DFT results

r2SCAN run on HfTi2Sn3B2O9N2 in P312 finished: magnetic moment = 0.00 μB per atom
r2SCAN run on Ag35 Ba1 in P-6m2 finished: magnetic moment = 0.00 μB per atom
r2SCAN+rVV10 run on Ag1 Au1 Cd1 S4 Sn1 in I-4 finished: magnetic moment = 0.00 μB per atom
r2SCAN+rVV10 run on S2 Ta1 in P63mc finished: magnetic moment = 0.00 μB per atom
r2SCAN+rVV10 run on hexagonal GaTe in P63/mmc finished: magnetic moment = 0.00 μB per atom
r2SCAN run on padmaite (BiPdSe) finished: magnetic moment = 0.00 μB per atom
LDA run on Au3 B2 Hg2 Pt10 in P31m finished: magnetic moment = 0.00 μB per atom
r2SCAN run on Ag3 K1 Mg4 O16 P4 in P63 finished: magnetic moment = 0.00 μB per atom
LDA run on Ir3 Pt1 Sn4 in Pmn21 finished: magnetic moment = 0.00 μB per atom
r2SCANh run on In12Ga11Si2P23 in Cm finished: magnetic moment = 0.00 μB per atom
r2SCAN run on Lu1 Ni1 Sn2 in Pnma finished: magnetic moment = 0.00 μB per atom
r2SCANh run on CuPt-ordered GaAlAs2 finished: magnetic moment = 0.00 μB per atom
r2SCAN run on Mg35Ir in P-6m2 finished: magnetic moment = 0.00 μB per atom
vdW-DF3-opt2 run on rock-salt PbSe finished: magnetic moment = 0.00 μB per atom
r2SCANh run on Bi7 Ga16 O36 Tl1 in Pm finished: magnetic moment = 0.00 μB per atom
r2SCAN run on NiPt4Te4 in P2/m finished: magnetic moment = 0.00 μB per atom